ordered Mg0.25Zn0.75Se [P-43m], K-for-Zn substitution, chemically ordered alloy
functional: HSE06 hybrid DFT
remark: this charge state isn't settled
distance from the K atom to its nearest neighbour, Se (charge +3): 2.96 Å
displacement of the K atom from the lattice site (charge +3): 1.46 Å
distance from the K atom to its nearest neighbour, Se (charge +1): 2.92 Å
displacement of the K atom from the lattice site (charge +1): 1.79 Å
distance from the K atom to its nearest neighbour, Se (charge 0): 2.93 Å
displacement of the K atom from the lattice site (charge 0): 0.45 Å

amorphous phase of In-Ga-Zn-O with 3:2:1 cation stoichiometry, O atom (bonded to 3 In and 1 Ga; 3.23 Å from the defect) at interstitial H (charge +1; as a hydroxyl; nearest metals Ga at 2.4 Å, In at 2.6 Å, Ga at 2.7 Å, Ga at 2.7 Å and In at 3.2 Å)
functional: HSE06 on r²SCAN geometries
remark: such values missed their lab check; a learned potential made the glass
quadrupole coupling C_Q of ¹⁷O: 1.13 MHz